Computed values

| formula | space group | case | method | remark | result |
|---|---|---|---|---|---|
| step NH$_3$* + O* → NH$_2$* + OH* on Rh(111) with a preadsorbed O coverage of 11.9 nm⁻² | - | lateral cell area: 1.01 nm² | rev-vdW-DF2 | this method missed its lab check on clean surfaces' barriers | reaction barrier referenced to the separately adsorbed reactants 1.62 eV; activation energy of the reverse reaction from the separately adsorbed products 0.74 eV; ΔE$_a$,app (covered − clean), with gas-phase reference states 1.60 eV |
| wurtzite AlN | P63mc | Ni on Al's site, charge -1, 2 unpaired electrons | r²SCAN | - | nearest-neighbor Ni–N distance 2.00 Å; Ni–N stretching force constant for the nearest N atom 5.1 eV/Å²; nickel–nitrogen separation for the 2nd to 3rd closest neighbouring nitrogen atoms 2.01 Å; Ni–N stretching force constant for the 2nd to 3rd nearest N atoms 6.4 eV/Å²; d(Ni–N) for the 4th nearest N atom 2.03 Å; Ni–N stretching force constant for the 4th nearest N atom 5.4 eV/Å² |
| (Si2O)≡As in place of (Si2O)≡Si• near the Al$_2$O$_3$/Si(001) interface | - | 0.6 Å deep in Si, interface 2, bottom Si(001)/Al$_2$O$_3$ interface | HISS | one site in one model; not checked against measurements | passivation reaction energy (negative if exothermic) exchanging atoms with grey As and Si (Fermi level at mid-gap of Si) -0.95 eV |
| diamond-cubic germanium | Fd$\bar{3}$m | In at a substitutional site adjacent to In at a substitutional site (In$_\text{Ge}$–In$_\text{Ge}$), spin state with total moment 1 μB for defect charge -1 and 0 μB for defect charge -2 | HISS | the pair isn't bound at some charges | mass-weighted atomic displacement between the relaxed -1 and -2 charge states 2.30 amu^½ Å; largest single-atom relaxation between charge states -1 and -2 0.08 Å |
| amorphous In-Ga-Zn oxide (In:Ga:Zn = 5:1:3) | - | O atom (bonded to 2 In and 2 Zn; 2.92 Å from the defect) at an O vacancy holding one H (charge +1; as H on metal; the missing O was bonded to 4 In; nearest metals In at 2.0 Å, In at 2.0 Å, In at 2.3 Å, In at 3.6 Å and In at 3.6 Å) | HSE06 on r2SCAN geometries | such values missed their lab check; a learned potential made the glass | C_Q (e²qQ/h) of ¹⁷O 2.81 MHz |
| HfO$_2$:Nd (Pca2₁, 6.25% cation-site substitution, 1.56% of O sites vacant for charge balance) | - | (111) film, equibiaxial strain +2%, one SQS realization, cell contents Hf$_{30}$Nd$_2$O$_{63}$ | r2SCAN+rVV10 | - | average bond length of Nd 2.363 Å |
| densified non-crystalline SiO$_2$ | - | reaction Si-O + NH3 → Si-NH2 + H-O of one molecule with one Si-O bond, lowest obtained in a survey of bonds of the same type | r2SCAN on r2SCAN+rVV10 geometries | the same calculation in r2SCAN+rVV10 missed its lab check on reaction energies; the glass is a bond-switching model | reaction energy relative to the gas-phase molecule and the pristine glass (negative = exothermic) -0.05 eV |
| amorphous HfO$_2$ loaded with 7.5 nm⁻² HBr, starting from the bare surface | - | recoil ejection of Br from the surface, kick along the outward normal to the Br atom, which has no covalent bonds to the surface and lies 2.23 Å below the highest atom, 1.19 nm² cell at 0 K | r2SCAN molecular dynamics | not checked against measurements; it's an ion on the surface but leaves neutral, so this includes moving an electron; a learned potential made the glass; from the kinematics of one elastic head-on hit from behind, so not a sputtering threshold | He ion energy at which the maximum energy transfer equals the threshold recoil energy 28.4 eV; Ne ion energy at which the maximum energy transfer equals the threshold recoil energy 8.01 eV; Ar ion energy at which the maximum energy transfer equals the threshold recoil energy 5.80 eV; Kr ion energy at which the maximum energy transfer equals the threshold recoil energy 5.16 eV; Xe ion energy at which the maximum energy transfer equals the threshold recoil energy 5.48 eV; lowest primary electron energy able to impart the threshold recoil 162 keV |
| single Ru adatom on a pseudomorphic Ru overlayer one atomic layer thick on Pt(111) | - | - | GGA-PBEsol | the same calculation in r2SCAN+rVV10 missed its lab check on metal adatoms; the added element's arrangement is assumed | ΔE$_{ads}$ from the free atom (negative = exothermic) -7.274 eV |
| clean GaAs(110), strained by −1.5% in its plane | - | reaction PH3(g) → PH2* + H* (dissociative adsorption; PH2 goes to the Ga atom and H to the As atom) at two bonded surface atoms (bare Ga and bare As), 1.31 nm² cell | ωB97M-V//r2SCAN+rVV10 | r2SCAN+rVV10 missed its lab check on barriers | ΔE‡ (from the adsorbed state) 1.74 eV; E$_{TS}$ relative to separated reactants 0.97 eV; activation energy of the reverse reaction 1.47 eV |
| 4H-carborundum | - | substitutional Ti on the Si site adjacent to substitutional Cl on the C site (Ti$_\text{Si}$–Cl$_\text{C}$), 4H polytype, charge 0, spin 1/2, on the quasi-cubic site of C and the quasi-cubic site of Si, about Cs symmetry, nucleus: Ti with 4 C at 1.96 to 2.39 Å, 1 Cl at 2.41 Å and 1 Si at 2.64 Å, part of the defect and with the most spin | HSE06 | transition-metal guests' couplings missed their lab check; the ground state is unsure; much of the isotropic part may be the PAW potential's error; the orbital term is left out, and may be large | ⁴⁷Ti principal hyperfine coupling constant (smallest in magnitude) 23.6 MHz; ⁴⁷Ti principal hyperfine coupling constant (intermediate in magnitude) 23.9 MHz; ⁴⁷Ti hyperfine matrix eigenvalue with the largest absolute value 60.9 MHz; core spin-polarisation contribution to the ⁴⁷Ti Fermi contact term 44.6 MHz |
| association complex formed by AlH(CH$_3$)$_2$ and TiCl$_4$ in the gas phase before they exchange ligands to yield AlH(CH$_3$)Cl and Ti(CH$_3$)Cl$_3$ | - | calculated as a singlet | PW6B95-D3(BJ)//ωB97X-D3(BJ) | not checked against measurements | H − H(separated reactants) at 298 K -87.1 kJ mol⁻¹ |
| bare Cu2O(111) | - | Al atom (in C4H10AlO; bonded to O and C, and to 2 O of the surface) of reacted AlMe2(OiPr) (split into C4H10AlO (on Cu and O) and CH3 (on O)), coverage 0.81 per nm² | r2SCAN on r2SCAN+rVV10 geometries | another termination may be more stable; the surface is metastable, as it has a lower form; includes a rearrangement of the slab; other products may be lower | net Bader charge of the aluminum atom in the ground state 2.41 e; Al Bader charge (core-hole state, incl. hole charge) 2.74 e; adsorbate Bader electron gain in the core-hole state (overstates charge transfer) 0.24 |
| the gas-phase abstraction W(CH3)6 + OH → W(CH2)(CH3)5 + H2O | - | - | ωB97X-D3(BJ) | a species has a lower, rearranged form | ΔS of reaction at 1 bar and 298 K 29.9 J/(mol K); ΔZPE_rxn -4.3 kJ mol⁻¹ |
| amorphous SrTiO3 | - | reaction Ti-O + H2 → Ti-H + H-O of one molecule with one Ti-O bond, at one 1.74 Å bond picked as typical, with the attacked Ti bonded to 5 O, and the leaving O to 1 Ti and 3 Sr at angles of 111°, 127° and 142° to the bond, in the product | r2SCAN+rVV10 | a learned potential made the glass; other bonds change too; reducing the cations instead may be far more favourable; the attacked bond doesn't fully break | attacked-Ti Bader charge 2.27 e; net Bader charge on the departing O -1.34 e; Bader charge q of the attacking H from the incoming molecule -0.55 e; QTAIM charge of the transferred H atom 0.62 e |
| cubic aluminium (Al) | Fm$\bar{3}$m | free-standing 0.69 nm thick (111) film, 3-atomic-layer slab, ordered Cl adsorption on the top side at a coverage of 7.3 × 10¹⁴ atoms/cm², conduction along [1$\bar{2}$1] at 300 K | RPBE on rescaled r2SCAN geometries | not checked against measurements; partly reconstructed from the ideal cut; the adsorbed atoms are so close that they probably repel and overlap | ballistic conductance normalized to the clean-film value in the same crystallographic direction 1.07 |